First-principles data

Crystal & Symmetry & System & Theory & Remark & Surface formation energy [J m-2] \\
\hline
Mg2YCu2Ge2 & R-3m & (11-20) surface, 10.5 Å film & MACE-MPA-0 (machine-learned potential) & - & 1.02 \\
NiCu$_2$Si & #119 & (100) slab, slab thickness = 3.6 Å & HSE06 & doubtful: it includes the strain energy of another functional's geometry & 1.28 \\
CoPt$_3$Ni$_3$ & #44 & (010) slab, slab thickness = 7.2 Å & PBEsol & - & 2.44 \\
C14 Laves phase CaCd$_2$ & - & (10$\bar{1}$0) slab, slab thickness = 15.4 Å & r2SCAN+SOC & - & 0.74 \\
Hf5Zn & P4/mmm & (110) surface, 6.7 Å film & HSE06 & doubtful: it includes the strain energy of another functional's geometry & 1.79 \\
InGaSb$_2$ & #26 & (110) slab, slab thickness = 11.6 Å & MS0 & doubtful: it includes the strain energy of another functional's geometry & 0.45 \\
RbTl$_2$F$_7$ & #65 & (100) slab, slab thickness = 13.8 Å & PET-MAD-S 1.6 (machine-learned potential) & - & 0.36 \\
anti-CdI2-type CTa$_2$ & - & (11$\bar{2}$0) slab, slab thickness = 6.2 Å & PET-MAD-S 1.6 (machine-learned potential) & - & 3.83 \\